HSE06 hybrid DFT gives Cd4BeTe5 in I-4 a strongest infrared line in HSE06 of 412 cm⁻¹, a strength of the strongest infrared line in HSE06 of 672 km/mol per formula unit, a strength per volume of all the infrared lines in HSE06 of 5.85 km/mol per Å³, a share of the strongest infrared line in the strength of all, in HSE06 of 36 % and a highest vibration at Γ, without the longitudinal shift, in HSE06 of 412 cm⁻¹. HSE06 hybrid DFT predicts that AgInGeS4 in I-4 (remark: with a line 83% as strong at 306 cm⁻¹) has a strongest infrared line in HSE06 of 378 cm⁻¹. HSE06 hybrid DFT predicts that inverse spinel NiFe2O4 in Imma (remark: with a line 96% as strong at 551 cm⁻¹) has a strongest infrared line in HSE06 of 533 cm⁻¹. HSE06 hybrid DFT predicts that KCr(SO4)2 in C2/m has a strongest infrared line in HSE06 of 1033 cm⁻¹, a strength of the strongest infrared line in HSE06 of 2954 km/mol per formula unit, a strength per volume of all the infrared lines in HSE06 of 55.52 km/mol per Å³, a share of the strongest infrared line in the strength of all, in HSE06 of 32 % and a highest vibration at Γ, without the longitudinal shift, in HSE06 of 1318 cm⁻¹. HSE06 hybrid DFT predicts that Tb2SnSe4 in P2/m has a strongest infrared line in HSE06 of 117 cm⁻¹, a strength of the strongest infrared line in HSE06 of 594 km/mol per formula unit, a strength per volume of all the infrared lines in HSE06 of 12.37 km/mol per Å³, a share of the strongest infrared line in the strength of all, in HSE06 of 23 % and a highest vibration at Γ, without the longitudinal shift, in HSE06 of 175 cm⁻¹. HSE06 hybrid DFT gives Ba2Fe2OS2F2 in I4/mmm (remark: with a line 94% as strong at 418 cm⁻¹) a strongest infrared line in HSE06 of 178 cm⁻¹. HSE06 hybrid DFT gives double perovskite Sr2CuTeO6 (remark: with a line 82% as strong at 375 cm⁻¹) a strongest infrared line in HSE06 of 669 cm⁻¹. HSE06 hybrid DFT gives Y2CrO6 in I-42m (remark: with a line 88% as strong at 347 cm⁻¹) a strongest infrared line in HSE06 of 903 cm⁻¹.